First-principles data

Crystal & Symmetry & Case & Method & Remark & Result \\
\hline
cleavage of the Si–O bond by H$_{2}$O$_{2}$ (O–O bond retained) in water for the Si(OH)$_{3}$-OSi(OH)$_{3}$ cluster model of SiO$_{2}$ & - & with 3 extra explicit water molecules and 1 M etchant, via an associative route & ωB97M-V/SMD//B3LYP-D4 & this method missed its lab check & electronic energy of the product complex relative to the separated reactants -26.7 kJ/mol \\
corundum (Al$_{2}$O$_{3}$) & - & C–N defect pair (C$_{O}$–N$_{O}$), charge +1, spin 1, about C1 symmetry, nucleus: Al with 5 O at 1.85 to 2.02 Å and 1 N at 2.05 Å, 2.71 Å from the atom with the most spin & r²SCAN on HSE06 geometries & the ground state is unsure; the isotropic part lacks core polarization & isotropic ²⁷Al hyperfine coupling a 26.0 MHz; axial ²⁷Al hyperfine coupling b (A∥ = a + 2b) 2.44 MHz \\
Cu$_{2}$Si$_{2}$Sr & #139 & relaxed using the r2SCAN functional & LAK + Boltzmann transport with a constant relaxation time & the same calculation in r2SCAN missed its lab check on Hall coefficients for a constant mean free path & ordinary weak-field Hall coefficient at 295 K (negative if electron-like) (field along a) 0.670 ×10⁻¹⁰ m³/C; ordinary weak-field Hall coefficient at 295 K (negative if electron-like) (field along c) -0.113 ×10⁻¹⁰ m³/C; ordinary weak-field Hall coefficient at 295 K (negative if electron-like) (averaged over directions) 0.409 ×10⁻¹⁰ m³/C \\
hexagonal NiSb & - & - & r²SCAN & not checked against measurements & squared Drude plasma energy (along a) 43.2 eV²; squared Drude plasma energy (along c) 37.7 eV² \\
Co substituting for Ni at the Σ5 (310)[001] symmetric tilt grain boundary in CsCl-type NiAl & - & 1.29 solute atoms per nm² & PBEsol + Landauer transport & the same calculation in r2SCAN missed its lab check on pure metals' clean boundaries; the solute hardly binds there; the solute's site lies off the boundary plane; what a magnetic solute adds depends strongly on the functional; the functionals differ on the solute's moment; may not be converged; its magnetic state is unsure & specific resistance added to the clean boundary's 0.054 fΩ m²; specific resistance 0.611 fΩ m²; mean electron reflection probability 38.1 %; Landauer conductance per area 0.6235 ×10¹⁵ S/m² \\
reaction Rh(CH2CHCH2)(CO)2(g) + 2 H2O(g) → Rh(s) + 2 CO2(g) + 3/2 C2H2(g) + 3 H2(g) & - & - & CCSD(T) with measured sublimation enthalpies & - & reaction enthalpy at 298 K 2.61 eV \\
a-Ga-Zn-O (cation ratio Ga:Zn = 1:5) & - & Zn atom (neighbours O at 1.87, 1.91 and 1.97 Å; nearest metal Ga at 2.88 Å; 2.3 Å from the defect) at an O vacancy (charge +2; the missing O was bonded to 1 Ga and 3 Zn; nearest metals Zn at 2.1 Å, Zn at 2.2 Å, Zn at 2.3 Å, Ga at 2.4 Å and Zn at 3.5 Å) & LAK ΔSCF on r²SCAN geometries & not checked against measurements; a learned potential made the glass; includes a lasting rearrangement of the glass; without the cell's charged background, about 0.2 eV higher per unit of positive charge & core-level Zn 2p binding-energy shift (relative to its element's mean in the defect-free film) 1.14 eV \\
reaction Ir(cyclo[C(CHCH3)CHCHCHCH])(cod)* → Ir(cod)* + cyclo[C(CHCH3)CHCHCHCH]* on Si-terminated IrSi(011) (axes b < a < c) & - & cod: 1,5-cyclooctadiene & RPBE//rev-vdW-DF2 & this method puts whole depositions too far uphill & reaction energy (each species adsorbed separately) -1.30 eV \\
H interstitial in amorphous In-Ga-O (In:Ga = 1:1) & - & mean across samples & HSE06 (relaxed in HSE06) & a learned potential made the glass; not checked against measurements; the RPA puts such levels lower in energy & transition level below conduction band (+1/-1, between each charge's most stable site, counting only the hydride at -1) -0.98 eV \\
N dangling bond (backed by two Si) near the interface of Si$_{3}$N$_{4}$ on Si(001) & - & 1.6 Å into the amorphous Si3N4 from interface 2, total charge 0, reaction: N• + H2 → N-H + H & HISS + transition-state theory with a kT/h prefactor & one path at one site in one model; the bonds that change differ from those named; the released atom ends up bonded, not free; a carrier stays in the bands, so the reacting atoms have another charge; not checked against measurements & log10 of the zero-point-corrected forward rate per second (at 125 °C) 8.7; log10 of the zero-point-corrected forward rate per second (at 400 °C) 10.7; log10 of the zero-point-corrected reverse rate per second (at 125 °C) 6.2; log10 of the zero-point-corrected reverse rate per second (at 400 °C) 9.2 \\
decomposition of surface-bound BHCl$_{2}$ to surface-bound BCl$_{2}$ and hydrogen adatom on Co(0001) & - & - & RPBE//rev-vdW-DF2 & - & activation barrier from the adsorbed reactant 0.27 eV; energy of the transition state relative to the gas-phase reactant -0.28 eV \\
La2Ni2In & Pbam & r2SCAN structure, axes c < a < b & GGA-PBEsol & - & ballistic conductance per area (across the (111) plane) 0.410 ×10¹⁵ S/m² \\
hydroxylated ($\bar{1}$11) face of monoclinic-phase HfO$_{2}$ with singly coordinated OH at 2.3 nm⁻² and bridging OH at 2.3 nm⁻² & - & band of the C-N stretch of NH bonded to C and Hf (mixed with the bend of CH bonded to two C; one mode per cell) at the reacting site after the step OH* + aniline → NHPh* + H2O, slab model with a cell area of 1.3 nm² & GGA-PBEsol & the product may have lower forms & mean length of the stretching bonds 1.394 Å \\
polar orthorhombic (Pca21) Hf$_{0.5}$Zr$_{0.5}$O$_{2}$ with Gd on 12.5% of the cation sites and Nb on 12.5% of the cation sites & - & σ = 0, one Hf$_{12}$Zr$_{12}$Gd$_{4}$Nb$_{4}$O$_{64}$ SQS supercell, coherent polarization reversal with polar/spacer layer exchange & r²SCAN+rVV10 & not checked against measurements & switching barrier 28.6 meV per formula unit; energy of the reversed state relative to the start, with the dopants left in place -9.8 meV per formula unit; spontaneous polarization (half the charge switched along c) 52.2 μC/cm² \\
alpha-quartz SiO2 & P3221 & Hf on Si's site next to a vacancy of Si, charge 0, atom: O with 1 Si at 1.60 Å and 1 Hf at 2.05 Å, 1.7 Å from the defect & r²SCAN & - & Bader charge of O (ground state) -1.48 e; change in the Bader charge of O (from the perfect crystal) 0.14 e \\
β-Si3N4(0001) with 6.0 NH2 and 6.0 NH per nm² & - & band of the C-H stretch of CH3 bonded to N (mixed with the symmetric C-H stretch of CH3 bonded to N; the 3rd highest in wavenumber of 3 such; 2 modes per cell) at the reacting site after the step N-H* + Hf(NMe2)4 → N-Hf(NMe2)3* + HNMe2, 1.5 nm² cell & rev-vdW-DF2 & the product may have lower forms & mean length of the stretching bonds 1.116 Å \\